ωB97X-D3(BJ) gives gaseous benzotriazole⁻ (doublet, anion of: benzotriazole) (remark: more diffuse functions might bind the anion more; the ion is at best metastable) a Hirshfeld charge of the most positive N site with no H attached of -0.22 e, a lowest spin population on any one CH group from Hirshfeld analysis of 0, a maximum Hirshfeld spin population on a single CH group of 0.23, a lowest Hirshfeld spin population on one C atom that bears no H of -0.02, a highest Hirshfeld spin population on one C atom that bears no H of 0.01 and a NH group Hirshfeld spin population of 0.06.